First-principles data

According to HSEsol, Rb2LiP in Cmcm has a theoretical smallest direct band-gap energy Eg,dir of 1.56 eV, a density of 2.82 g cm⁻³ and an energy relative to competing phases of 19 meV per atom.